Calculated properties

cubic SrTiO3 (Pm-3m) with a 6.25% Ce fraction on the Sr sublattice (1.0×10²¹ cm⁻³), without spin-orbit coupling, periodic arrangement of neutral dopant atoms, undoped bulk r2SCAN cell dimensions | DFT (r2SCAN) (remark: not checked against measurements; forms that distort the whole host were lower) | computed mean energy of the majority-spin Ce f level in the gap (above the valence band edge): 1.87 eV | computed bottom of the majority-spin Ce f level in the gap (above the valence band edge): 1.85 eV | computed top of the majority-spin Ce f level in the gap (above the valence band edge): 1.88 eV | filling of the majority-spin Ce f level in the gap: 100 % | share on Ce of the majority-spin Ce f level in the gap: 95 %
MgZnO2 (Pmc21) with Ce replacing 6.25% of the Mg atoms, i.e. 1.3×10²¹ Ce atoms per cm³, ordered alloy, periodic dopants in charge state q = 0, undoped lattice parameters from r2SCAN, w/o SOC | HSE06 on r2SCAN geometries (remark: not checked against measurements) | computed mean energy of the majority-spin Ce f level in the gap (above the valence band edge): 2.44 eV | computed bottom of the majority-spin Ce f level in the gap (above the valence band edge): 2.43 eV | computed top of the majority-spin Ce f level in the gap (above the valence band edge): 2.44 eV | filling of the majority-spin Ce f level in the gap: 100 % | share on Ce of the majority-spin Ce f level in the gap: 99 %